r2SCAN gives the H_i defect in ScPd2Ga in Fm-3m a binding energy of one added H atom of -0.35 eV, a volume that one added H atom takes up of 4.7 Å³ and a change of the cell's net moment with one H atom added of 0.00 μB. r2SCAN gives interstitial H in Ti4AlC3 in P63/mmc a binding energy of one added H atom of 0.22 eV, a volume that one added H atom takes up of 1.5 Å³ and a change of the cell's net moment with one H atom added of 0.00 μB. PBEsol predicts that the H_i defect in iridium(VI) oxide in R-3c has a binding energy of one added H atom of 1.76 eV, a volume that one added H atom takes up of 1.8 Å³ and a change of the cell's net moment with one H atom added of 0.00 μB. r2SCAN gives the H_i defect in BaGdO2 in R-3m a binding energy of one added H atom of 0.26 eV, a volume that one added H atom takes up of 6.2 Å³ and a change of the cell's net moment with one H atom added of 0.26 μB. r2SCAN predicts that interstitial H in Fe3AlSi2 in P4/mmm has a binding energy of one added H atom of -0.44 eV, a volume that one added H atom takes up of 2.4 Å³ and a change of the cell's net moment with one H atom added of 0.00 μB. r2SCAN gives the H_i defect in Cu7Ge in Fm-3m a binding energy of one added H atom of -0.49 eV, a volume that one added H atom takes up of 3.2 Å³ and a change of the cell's net moment with one H atom added of 0.00 μB. r2SCAN predicts that the H_i defect in Zr2BN in Cmcm has a binding energy of one added H atom of -0.19 eV, a volume that one added H atom takes up of 1.9 Å³ and a change of the cell's net moment with one H atom added of 0.00 μB. r2SCAN predicts that the H_i defect in NbAsTe in Immm has a binding energy of one added H atom of -1.05 eV, a volume that one added H atom takes up of 11.1 Å³ and a change of the cell's net moment with one H atom added of 0.00 μB. r2SCAN predicts that the H_i defect in α-MgPd3 has a binding energy of one added H atom of 0.39 eV, a volume that one added H atom takes up of 2.7 Å³ and a change of the cell's net moment with one H atom added of 0.00 μB. PBEsol predicts that the H_i defect in ErCoGa in Pnma (remark: 4f moments left out) has a binding energy of one added H atom of 0.47 eV, a volume that one added H atom takes up of 2.0 Å³ and a change of the cell's net moment with one H atom added of 0.00 μB. r2SCAN+rVV10 predicts that interstitial H in TlTb5Te4 in I4/m (remark: 4f moments left out) has a binding energy of one added H atom of -0.18 eV, a volume that one added H atom takes up of 2.7 Å³ and a change of the cell's net moment with one H atom added of 0.00 μB. r2SCAN predicts that the H_i defect in ZrNi4Zn in F-43m has a binding energy of one added H atom of -0.37 eV, a volume that one added H atom takes up of 3.9 Å³ and a change of the cell's net moment with one H atom added of 0.00 μB. r2SCAN gives the H_i defect in TbPdIn in P-62m (remark: 4f moments left out) a binding energy of one added H atom of 0.41 eV, a volume that one added H atom takes up of 3.7 Å³ and a change of the cell's net moment with one H atom added of 0.00 μB. r2SCAN gives interstitial H in La3PbSn6 in Cmmm a binding energy of one added H atom of -0.26 eV, a volume that one added H atom takes up of 1.4 Å³ and a change of the cell's net moment with one H atom added of 0.00 μB. r2SCAN predicts that the H_i defect in Pd9Si2 in Pnma has a binding energy of one added H atom of 0.07 eV, a volume that one added H atom takes up of 2.7 Å³ and a change of the cell's net moment with one H atom added of 0.00 μB. r2SCAN predicts that the H_i defect in Ag13Ga5 in Pm has a binding energy of one added H atom of -0.73 eV, a volume that one added H atom takes up of 3.3 Å³ and a change of the cell's net moment with one H atom added of 0.00 μB. r2SCAN predicts that the H_i defect in IrGe4 in P3121 has a binding energy of one added H atom of -0.58 eV, a volume that one added H atom takes up of 5.3 Å³ and a change of the cell's net moment with one H atom added of 0.00 μB. r2SCAN predicts that the H_i defect in BaMg2 in P63/mmc (remark: in a cell of 12 atoms) has a binding energy of one added H atom of 0.38 eV and a volume that one added H atom takes up of 1.6 Å³. r2SCAN predicts that interstitial H in Tb2Ni2Zn in Immm (remark: 4f moments left out) has a binding energy of one added H atom of 0.35 eV, a volume that one added H atom takes up of 3.3 Å³ and a change of the cell's net moment with one H atom added of 0.00 μB. PBEsol predicts that the H_i defect in Ta3AlC in Cmcm has a binding energy of one added H atom of 0.30 eV, a volume that one added H atom takes up of 1.4 Å³ and a change of the cell's net moment with one H atom added of 0.00 μB. r2SCAN gives the H_i defect in Ca3Pd3Al in Cmcm a binding energy of one added H atom of 0.43 eV, a volume that one added H atom takes up of 3.6 Å³ and a change of the cell's net moment with one H atom added of 0.00 μB. r2SCAN predicts that the H_i defect in YNiGa5 in P4/mmm has a binding energy of one added H atom of -0.61 eV, a volume that one added H atom takes up of 4.4 Å³ and a change of the cell's net moment with one H atom added of 0.00 μB. r2SCAN predicts that the H_i defect in Sr4Pd5Zn3 in P-6m2 has a binding energy of one added H atom of 0.12 eV, a volume that one added H atom takes up of 2.7 Å³ and a change of the cell's net moment with one H atom added of 0.00 μB. r2SCAN+rVV10 predicts that interstitial H in Ge13Sb13Te32 in P1 has a binding energy of one added H atom of -0.40 eV, a volume that one added H atom takes up of 5.9 Å³ and a change of the cell's net moment with one H atom added of 0.00 μB.